{"formula": "bare (1̄11) surface of monoclinic ZrO₂", "case": "Ti atom (in C9H21O3Ti; bonded to 3 O, and to 2 O of the surface) of reacted Ti(OiPr)4 (split into C9H21O3Ti (on O and Zr) and C3H7O (on Zr)), coverage = 0.56/nm2", "xc": "r2SCAN ΔSCF on r2SCAN+rVV10 geometries", "remark": "not checked against measurements; other products may be lower; less sure for a transition metal in a compound", "initial-state part of the Ti 2p3/2 shift (relative to Ti bonded to 4 O in gaseous Ti(OiPr)4) [eV]": 1.62}
{"formula": "bare GaN (101̄0) substrate", "case": "Ti atom (bonded to 4 N, and to N of the surface) of intact adsorbed Ti(NMe2)4, coverage = 1.01/nm2", "xc": "r2SCAN ΔSCF on r2SCAN+rVV10 geometries", "remark": "not checked against measurements; partly dissociated, with a bond stretched by over 18%; less sure for a transition metal in a compound", "initial-state part of the Ti 2p3/2 shift (relative to Ti bonded to 4 N in gaseous Ti(NMe2)4) [eV]": 2.40}